First-principles data

Q: What does r2SCAN give for Mn at the coincidence interface of Ru(0001) with TiN(001) (substituting on the most compressed Ru site, one solute atom per 1.01 nm², matched at 16:11 surface cells, rotated by 4.3°, TiN strained by 3.1% and -0.2%) (remark: not checked against measurements; an idealized interface, with no sites tried inside the TiN)?
A: The segregation energy relative to a substitutional site in bulk Ru (negative = favorable segregation) is -0.26 eV.

Task: estimate the r2SCAN result for Ni at the coincidence-site interface formed by Ru(0001) and WC-structure TaN(0001) with N termination (solute on an Ru site 1.0 Å from the interface, one per 1.01 nm², 16:13 cell match, 13.9° rotation, TaN strain 2.2% and 2.2%) (remark: not checked against measurements; an idealized interface, with no sites tried inside the TaN).
Answer: segregation energy relative to a substitutional site in bulk Ru (negative = favorable segregation) -0.30 eV

Q: What does RPBE give for the Cr-doped (11-22)[1-100] symmetric tilt GB in hcp Ru (area per solute atom of 0.95 nm²) (remark: the same calculation in r2SCAN missed its lab check)?
A: The E_seg at the most favorable segregation site, relative to a substitutional site in bulk Ru (negative if bound) is 0.02 eV.

Task: estimate the r2SCAN result for interfacial Pd in the Ru(0001)/bcc-Ta(110) coincidence-lattice supercell (solute coverage 1 atom per 0.76 nm², 6:5 coincidence cell, 19.5° rotation, Ta strained 0.2% and -1.8%) (remark: not checked against measurements; an idealized interface, with no sites tried inside the Ta).
Answer: E_seg at the most favorable segregation site, relative to a substitutional site in bulk Ru (negative if bound) -0.50 eV

Q: What does r2SCAN give for Al at the coincidence interface of Ru(0001) with Si-terminated 3C-SiC(111) (substituting on the most compressed Ru site, one solute atom per 0.76 nm², matched at 4:3 surface cells, rotated by 30°, SiC strained by 1.4% and 1.4%) (remark: not checked against measurements; an idealized interface, with no sites tried inside the SiC)?
A: The segregation energy relative to a substitutional site in bulk Ru (negative = favorable segregation) is 0.08 eV.

Task: estimate the r2SCAN result for Mn-segregated Ru(0001)/wz-AlN(000-1) coincidence interface, N-terminated (areal solute density 1/0.76 nm⁻², commensurate 4:3 surface cells, θ = 30°, ε(AlN) = 0.5%, 0.5%) (remark: not checked against measurements; an idealized interface, with no sites tried inside the AlN).
Answer: E_seg at the most favorable segregation site, relative to a substitutional site in bulk Ru (negative if bound) -0.75 eV

Q: What does r2SCAN give for Cr at the coincidence interface of Ru(0001) with β-Si3N4(0001) (substituting on the most compressed Ru site, one solute atom per 1.58 nm², matched at 25:3 surface cells, rotated by 30°, Si3N4 strained by 2.6% and 2.6%) (remark: not checked against measurements; an idealized interface, with no sites tried inside the Si3N4)?
A: The segregation energy relative to a substitutional site in bulk Ru (negative = favorable segregation) is -0.48 eV.